formula	case	theory	remark	E(TS) − E(adsorbed reactants) [eV]	ΔETS vs. isolated reactants [eV]	E(TS) − E(adsorbed products) [eV]	ΔE_overall (maximum of later-state minus earlier-state energy, incl. desorption) [eV]
amorphous SiO2 with a surface F coverage of 4.1 nm⁻²	etch step (*O)SiF3 + HCl(g) → *OH + SiClF3(g) (HCl breaking the last Si-O back bond; once the site has reacted with 2 HF), Si site with initial Si-F bond lengths of 1.56, 1.57 and 1.57 Å and Si-O of 1.60 Å, cleavage of the 1.60 Å bond, 1.45 nm² surface cell	HSE06-D3(BJ)//r²SCAN+rVV10 with a ωB97M-V cluster correction	r2SCAN+rVV10 missed its lab check on barriers; one patch of a glass that a learned potential made; one site of one small amorphous model; the surface is metastable, as it has a lower form	1.56	1.34	1.20	1.56